Simulation summary

1. AlRhHf (010) surface [Pnma], d<sub>slab</sub> = 8.5 Å: DFT-r2SCAN vacuum work function 4.48 eV
2. Cs2KRbIn4O4 [P1]: RS-DDH calculated band gap 1.58 eV